Calculated properties

1. the first transition state in the aqueous cleavage of the In-As bond of In(OH)2(H2O)-AsH2 (a cluster model of InAs) by OH⁻, 4 further explicit waters, etchant at 1 mol/L, hydrolysis; at this point: In-As breaks: B3LYP-D4/C-PCM In-As distance (bond to the leaving group) 3.785 Å, magnitude of the imaginary frequency 33 cm-1
2. second transition state in the aqueous oxidation of the In-As bond of In(OH)2(H2O)-AsH2 (a cluster model of InAs) by H2O2, 4 further explicit waters, etchant at 1 mol/L, multistep oxidation; at this point: 2 H transfers: B3LYP-D4/C-PCM In-As distance (bond to the leaving group) 2.666 Å, magnitude of the imaginary frequency 637 cm-1